Q: What does r2SCAN+rVV10 give for C₁₀H₄Fe₂O₇S [P-1]?
A: The formation energy from the elements is -0.49 eV atom⁻¹.

Q: What does r²SCAN give for AlGa₂Pt₄La [R-3m]?
A: The formation energy from the elements is -1.00 eV atom⁻¹.